DFT results

Al6As5Sb (space group P-4m2, No. 115); DFT (r2SCAN); unit cell dimension a 4.076 angstrom; c lattice constant 17.26 angstrom; crystallographic density D_x 3.811 g/cc; mean NN distance 2.484 angstrom; smallest first-neighbour distance of arsenic 2.471 angstrom; first-shell As bond distance (max.) 2.474 angstrom